At the DFT-LDA level, Tl2TeCl4Br2 (No. 139) shows a m_e* of 0.38 m₀.
At the DFT (PBEsol) level, BaHfAsPO8 (No. 8) ((100) biaxial strain, ε = +2.4%) shows a calculated band gap of 4.2 eV.